Q: What does PBEsol give for cupric oxide [P42/mmc] (uniaxial [001] strain of +1.5%)?
A: The density of states within about 0.2 eV of the Fermi level is 0.574 states/eV per atom and the mean Fermi velocity is 2.881 10⁵ m/s.

Q: What does TPSS give for Li5ZrNAs2 [P4/mmm]?
A: The density of states within about 0.2 eV of the Fermi level is 0.097 states/eV per atom.

Q: What does LDA give for MgPt2In3 [R3m]?
A: The density of states within about 0.2 eV of the Fermi level is 0.448 states/eV per atom.

Task: estimate the LDA result for ScZrCo2In [Cmmm] (at 7.5 GPa).
Answer: density of states within about 0.2 eV of the Fermi level 0.917 states/eV per atom